DFT results

* Ag2CuAl (P4/mmm): WC volume 15 Å³ per atom
* Pt₄TaSe₈Te₂ (P3m1, no. 156): rVV10 bulk modulus 47 GPa
* AlPtCoTi (P4₂22, no. 93): hybrid DFT (HSE06) density of states within about 0.4 eV of the Fermi level 0.508 states/eV per atom
* Fe5Ga3 (Cmmm): DFT (r2SCAN) density of states within about 0.2 eV of the Fermi level 0.704 states/eV per atom, spin polarisation near the Fermi level -49.09 %, largest spin moment on one atom 2.620 μB
* ReCrO₆ (P4/mmm, no. 123): LAK density of states within about 0.2 eV of the Fermi level 0.305 states/eV per atom
* C26H10F2N4S2 (P-1), at 1 GPa: rVV10 calculated smallest direct gap 0.436 eV
* Rh₃Te₄ (R3̄m, no. 166): r2SCAN+rVV10 density of states within about 0.2 eV of the Fermi level 0.703 states/eV per atom
* PdNiLi₂Cs₂Se₄ (Pmm2, no. 25): DFT-PBEsol (remark: without LO-TO splitting) highest zone-center phonon frequency 365 cm⁻¹